Calculated properties

Calculations on scheelite-type hafnium germanate (cell parameters taken from HfZrO4) with DFT (PBEsol) yield a nearest-neighbor distance averaged over all atoms of 1.883 Å and an average distance from the Ge site to its 4 nearest neighbors of 1.820 Å.

Calculations on LuBa2Cu3O6 (P4/mmm) (-2.4% biaxial strain in the (001) plane, other dimensions held) with r2SCAN meta-GGA yield a nearest-neighbor distance averaged over all atoms of 2.028 Å, a shortest Ba–X distance (X in the first shell) of 2.693 Å and a longest Ba–neighbour distance in the first coordination sphere of 2.912 Å.

With DFT (PBEsol), we obtain for nickel tungstate (NiWO4) (No. 13) ((100) in-plane biaxial strain of -3%, no out-of-plane cell relaxation) a nearest-neighbor distance averaged over all atoms of 1.865 Å, a shortest O–X distance (X in the first shell) of 1.811 Å and a longest O–neighbour distance in the first coordination sphere of 2.064 Å.

With DFT (PBE), we obtain for Sn3GeO8 (No. 71) (sheared by +1.5% between the [010] and [100] axes) a nearest-neighbor distance averaged over all atoms of 1.988 Å, a shortest O–X distance (X in the first shell) of 1.936 Å and a longest O–neighbour distance in the first coordination sphere of 2.103 Å.